DFT results

DD-PBE0 on HSE06 geometries predicts that Si on Hf's site next to Zr on Hf's site in HfO2 (Pca21) (charge -1, spin 1/2, about C1 symmetry, nucleus: Hf with 7 O at 2.11 to 2.25 Å, 3.28 Å from the atom with the most spin) (remark: the electron may be partly the host's own) has a spin density integrated over the atom's Voronoi cell of 0.008 electrons.
r2SCAN on HSE06 geometries gives P on Si's site next to a vacancy of Si in 3C-SiC (F-43m) (3C polytype, charge -1, spin 1, about Cs symmetry, nucleus: Si with 4 C at 1.82 to 1.91 Å, 1.82 Å from the atom with the most spin, mean of 2 alike) a spin density integrated over the atom's Voronoi cell of 0.001 electrons.